Simulation summary

crystal	system	theory	remark	ΔH(298 K) relative to separated reactants [kJ/mol]
entrance-channel complex of the protolysis WBr5(g) + HN(CH3)2(g) → W(N(CH3)2)Br4(g) + HBr(g)	calculated as a doublet	PBE0-D3(BJ)//ωB97X-D3(BJ)	not checked against measurements; strong spin-orbit coupling is left out	-117.6
intermediate in the gas-phase protonolysis reaction Ta(OH)3Cl2 + H2O → Ta(OH)4Cl + HCl	singlet, whose only reacting bonds are the old H-O and the new Ta-O, off the path	PW6B95-D3(BJ)//ωB97X-D3(BJ)	not checked against measurements	2.5
encounter complex for gas-phase conversion of GaH2(CH3) and AlH3 into GaH3 and AlH2(CH3) by ligand exchange	calculated as a singlet	ωB97M-V//ωB97X-D3(BJ)	not checked against measurements	-121.1
the reactant complex of the gas-phase protolysis InF3 + HBr → InBrF2 + HF	singlet	r2SCAN-D4//ωB97X-D3(BJ)	not checked against measurements	-53.0
reactant complex of the gas-phase abstraction Co(tmeda)Cl2 + Cl → Co(CH3N(CH2)CH2CH2N(CH3)CH3)Cl2 + HCl	triplet; tmeda: tetramethylethylenediamine	PBE0-D3(BJ)//ωB97X-D3(BJ)	not checked against measurements	-105.7
product complex of the gas-phase abstraction Ni(tmeda)Cl2 + O → Ni(CH3N(CH2)CH2CH2N(CH3)CH3)Cl2 + OH	triplet; tmeda: tetramethylethylenediamine	PW6B95-D3(BJ)//ωB97X-D3(BJ)	not checked against measurements; spin-contaminated	-156.9
the reactant complex of the gas-phase abstraction GeCl2 + SiCl3 → GeCl + SiCl4	doublet	PBE0-D3(BJ)//ωB97X-D3(BJ)	not checked against measurements	-114.5
the reactant complex of the gas-phase protolysis SiF(CH3)2(N(CH3)2) + HF → SiF2(CH3)(N(CH3)2) + CH4	singlet	PW6B95-D3(BJ)//ωB97X-D3(BJ)	not checked against measurements	-38.4
the reactant complex of the gas-phase ligand exchange MoCp(CO)2(NO) + Al(CH3)3 → Mo(CH3)(CO)2(NO) + Al(CH3)2Cp	singlet	PW6B95-D3(BJ)//ωB97X-D3(BJ)	not checked against measurements	-47.6
an intermediate of the gas-phase ligand exchange HfCl4 + Ga(CH3)3 → Hf(CH3)Cl3 + Ga(CH3)2Cl	singlet, with both the old and the new bonds, off the path	ωB97M-V//ωB97X-D3(BJ)	not checked against measurements	-39.3
the product complex of the gas-phase protolysis Rh(CH2CHCHCH2)Cp + CH3SH → Rh(CH2CHCHCH2)(CH3S) + CpH	singlet	PBE0-D3(BJ)//ωB97X-D3(BJ)	not checked against measurements	19.7
pre-reaction complex of the gas-phase protolysis Ti(NH2)2F2 + NH3 → Ti(NH2)3F + HF	calculated as a singlet	PBE0-D3(BJ)//ωB97X-D3(BJ)	not checked against measurements	-48.0